r2SCAN+rVV10 predicts that RbAs (space group P212121) (at 300 K) has a cubic anharmonic force as a percentage of the harmonic force at classical thermal displacements of 27, a Γ_4ph as a percentage of Γ_total for heat-carrying phonons of 10 and a coherence contribution to lattice thermal conductivity in percent of 20.
DFT (r2SCAN) gives BeS (space group P63mc) (at 600 K) a cubic anharmonic force as a percentage of the harmonic force at classical thermal displacements of 21, a Γ_4ph as a percentage of Γ_total for heat-carrying phonons of 10 and a coherence contribution to lattice thermal conductivity in percent of 5.
DFT (r2SCAN) predicts that BaCaGe (space group P4/nmm) (at 300 K) has a cubic anharmonic force as a percentage of the harmonic force at classical thermal displacements of 18, a Γ_4ph as a percentage of Γ_total for heat-carrying phonons of 17 and a coherence contribution to lattice thermal conductivity in percent of 5.
r2SCAN+U predicts that NiGaAlO4 (space group Imma) (at 600 K) has a cubic anharmonic force as a percentage of the harmonic force at classical thermal displacements of 20, a Γ_4ph as a percentage of Γ_total for heat-carrying phonons of 5 and a coherence contribution to lattice thermal conductivity in percent of 4.
r2SCAN+rVV10 gives SrSnSe3 (space group Pnma) (at 300 K) a cubic anharmonic force as a percentage of the harmonic force at classical thermal displacements of 20, a Γ_4ph as a percentage of Γ_total for heat-carrying phonons of 7 and a coherence contribution to lattice thermal conductivity in percent of 12.
DFT (r2SCAN) gives BaSiTeO6 (space group P312) (at 600 K) a cubic anharmonic force as a percentage of the harmonic force at classical thermal displacements of 16, a Γ_4ph as a percentage of Γ_total for heat-carrying phonons of 10 and a coherence contribution to lattice thermal conductivity in percent of 7.
DFT (r2SCAN) gives cubic double perovskite barium magnesium tungstate (at 600 K) a cubic anharmonic force as a percentage of the harmonic force at classical thermal displacements of 21, a Γ_4ph as a percentage of Γ_total for heat-carrying phonons of 12 and a coherence contribution to lattice thermal conductivity in percent of 12.
r2SCAN+rVV10 gives Sr3AlP3 (space group Cmce) (at 300 K) a cubic anharmonic force as a percentage of the harmonic force at classical thermal displacements of 19, a Γ_4ph as a percentage of Γ_total for heat-carrying phonons of 6 and a coherence contribution to lattice thermal conductivity in percent of 9.
DFT (r2SCAN) predicts that BaSr3Si2 (space group Pmc2_1) (at 300 K) has a cubic anharmonic force as a percentage of the harmonic force at classical thermal displacements of 18, a Γ_4ph as a percentage of Γ_total for heat-carrying phonons of 12 and a coherence contribution to lattice thermal conductivity in percent of 12.
DFT (r2SCAN) gives strontium nitride hydride (Sr2NH) (space group R-3m) (at 300 K) a cubic anharmonic force as a percentage of the harmonic force at classical thermal displacements of 17, a Γ_4ph as a percentage of Γ_total for heat-carrying phonons of 6 and a coherence contribution to lattice thermal conductivity in percent of 2.
DFT (r2SCAN) predicts that InF2 (space group C2/c) (at 300 K) has a cubic anharmonic force as a percentage of the harmonic force at classical thermal displacements of 24, a Γ_4ph as a percentage of Γ_total for heat-carrying phonons of 25 and a coherence contribution to lattice thermal conductivity in percent of 32.
DFT (r2SCAN) predicts that D019 MoCo3 (at 300 K) has a cubic anharmonic force as a percentage of the harmonic force at classical thermal displacements of 13, a Γ_4ph as a percentage of Γ_total for heat-carrying phonons of 9 and a coherence contribution to lattice thermal conductivity in percent of 1.
DFT (r2SCAN) gives BiPdSbO6 (space group P312) (at 600 K) a cubic anharmonic force as a percentage of the harmonic force at classical thermal displacements of 20, a Γ_4ph as a percentage of Γ_total for heat-carrying phonons of 13 and a coherence contribution to lattice thermal conductivity in percent of 11.
DFT (r2SCAN) predicts that In5GaS8 (space group I-4) (at 300 K) has a cubic anharmonic force as a percentage of the harmonic force at classical thermal displacements of 22, a Γ_4ph as a percentage of Γ_total for heat-carrying phonons of 17 and a coherence contribution to lattice thermal conductivity in percent of 47.
DFT (r2SCAN) predicts that alpha-dibarium pyrophosphate (at 300 K) has a cubic anharmonic force as a percentage of the harmonic force at classical thermal displacements of 14, a Γ_4ph as a percentage of Γ_total for heat-carrying phonons of 13 and a coherence contribution to lattice thermal conductivity in percent of 17.
DFT (r2SCAN) gives orthorhombic perovskite SmRhO3 (at 300 K) a cubic anharmonic force as a percentage of the harmonic force at classical thermal displacements of 16, a Γ_4ph as a percentage of Γ_total for heat-carrying phonons of 10 and a coherence contribution to lattice thermal conductivity in percent of 4.